Formula & Space group & Method & Remark & Result \\
\hline
orthorhombic B$_4$Rh$_2$V$_3$ & Immm, no. 71 & r2SCAN meta-GGA & - & theoretical density 7.61 g/cc; energy relative to competing phases 70 meV/atom; atomization energy per atom 6.18 eV per atom; density of states at the Fermi level 0.63 per eV per atom \\
(21$\bar{3}$0) hexagonal Hf$_5$InSb$_3$ surface & P6$_3$/mcm, no. 193 & r2SCAN meta-GGA & perhaps lowered by a distortion & surface energy per unit area 1.26 J m-2 \\